DFT results

Formula & Symmetry & System & Theory & Remark & Result \\
\hline
regular Si atom (as a self-trapping site) near the interface of SiO2 on Si3N4 & - & 2.4 Å into the amorphous Si3N4 from interface 1, at a site bonded to 4 N & DFT-r2SCAN & one site in one model; the glass itself may hold the carrier; the same calculation in HSE06 missed its lab check & trap energy E_T − E_V for the 0/-1 transition, with respect to the a-Si3N4 valence band 2.61 eV \\
beta-silicon carbide & - & copper dopant on a silicon site, net spin 3 μB at charge 0 and 2 μB at charge -1 & HISS & the spin is unsure; this method missed its lab check & (0/-) acceptor level above the valence band 1.64 eV; (0/-) acceptor level below the conduction band 1.11 eV \\
chd adsorbed on Ru(0001) precovered with 1.9 (MeCp) per nm² & - & 1.59 nm² cell, chd: 1,3-cyclohexadiene & rev-vdW-DF2 & this method missed its lab check on clean surfaces; the clean surface's cell may differ in width & ΔΔE_ads vs. clean surface (positive = weaker binding) 0.42 eV \\
amorphous In-Ga-Zn oxide (In:Ga:Zn = 5:1:6) & - & Zn atom (bonded to 4 O; 2.57 Å from the defect) at interstitial H (charge -1; as a hydroxyl; nearest metals Zn at 2.5 Å, Zn at 2.6 Å, Ga at 2.7 Å, In at 2.7 Å and In at 2.8 Å) & DFT-r2SCAN & such values missed their lab check; a learned potential made the glass; it may ionize in a larger cell; metals trap two of the electrons, and in HSE06 such forms are almost never as stable as charge +1; includes a lasting rearrangement of the glass & ⁶⁷Zn C_Q -16.2 MHz; EFG tensor asymmetry 0.60 \\
hydroxylated monoclinic HfO2(-111) surface (2.3 terminal OH/nm², 2.3 bridging OH/nm²) & - & intact adsorbed HfCp2Me2, coverage 0.76 per nm² & r2SCAN on r2SCAN+rVV10 geometries & - & vacuum-level shift upon adsorption (vs. the adsorbate-free surface) -0.91 eV \\
rearranged form of bare β-Si3N4(0001) & - & one impact of a neutral 25 eV Ar atom, incident along the normal, aimed at a point 0.1 Å from the highest atom, which is N, on a line that passes 0.10 Å from N at the top and 1.47 Å from Si 0.6 Å below the top, slab at 0 K, depths below the host's highest atom, negative above it & r2SCAN molecular dynamics & one trajectory, not a mean & instantaneous penetration depth of the projectile at 1.2 fs -3.37 Å; instantaneous penetration depth of the projectile at 7.1 fs -2.72 Å; instantaneous penetration depth of the projectile at 13.1 fs -2.07 Å; instantaneous penetration depth of the projectile at 19.7 fs -1.44 Å; instantaneous penetration depth of the projectile at 23 fs -1.19 Å; instantaneous penetration depth of the projectile at 31.3 fs -0.78 Å \\
bare rutile TiO2(110) & - & ordered monolayer of the thiol C12H23F3S (R-SH → RS* + H*, R = 12,12,12-trifluorododecyl, H* on a surface anion), 2.61 molecules per nm², 1 per cell & rev-vdW-DF2 & sensitive to the slab's thickness & total number of gauche linkages in the tails 0 per cell; number of adsorbate–surface bonds averaged over the molecules 1 per molecule; S_ads–Ti_surf bond distance 2.41 Å \\
perovskite SrZrO3 with 2 Bi for Sr and 1 Sr vacancy in 8 formula units & - & lowest arrangement found, stress-free, space group Pm, pseudocubic axes a ≤ b ≤ c & DFT (LDA) & the same calculation in PBEsol on the r2SCAN+rVV10 structure missed its lab check & ε_∞,aa 5.16; ion-clamped dielectric constant along b 4.87; c-axis electronic dielectric constant 5.01 \\
tantalum metal & P42/mnm, #136 & substitutional palladium, the lowest of the inequivalent sites & optB86b-vdW on r2SCAN geometries & not checked against measurements & E_sol(Pd) vs. bulk Pd -0.88 eV \\
SiCl(CH3)3(a) → SiCl(CH3)2(a) + CH3(a) on the nickel (111) surface & - & - & rev-vdW-DF2 & this method missed its lab check; a lower path, on which other bonds change too, may exist & energy barrier for the surface reaction from the adsorbed initial state 1.44 eV; transition-state level on the energy profile, with the gas-phase reactant as zero 0.87 eV \\
fourth transition state for breaking the Si-N bond of Si(NH2)3-NHSiH3 by water with H3PO4 assisting, in aqueous solution, with Si(NH2)3-NHSiH3 as a cluster model of silicon nitride & - & 3 further explicit waters, etchant at 1 mol/L, associative path; at this point: H transfer & B3LYP-D4/C-PCM & - & magnitude of the unstable-mode frequency 883 cm^-1 \\
ZB gallium(III) arsenide & - & sulfur dopant on an arsenic site adjacent to a vacancy on the gallium sublattice, net spin 2 μB at charge 0 and 1 μB at charge -1 & HSE06 + one-dimensional multiphonon theory & the spin is unsure; from an extrapolated curve; near or past the s-wave limit, so it only shows fast capture; such values missed their lab check badly, and real capture can be far faster & σ_p (direct multiphonon, 300 K, q = -1) 2.4e-13 cm²; σ_p (direct multiphonon, 150 K, q = -1) 4.8e-13 cm²; σ_p (direct multiphonon, 450 K, q = -1) 1.5e-13 cm²; direct multiphonon rate coefficient for hole capture at T = 300 K into the defect with initial charge q = -1 3.6e-06 cm³/s; E_a(σ_p) near 300 K, q = -1 before capture -0.03 eV \\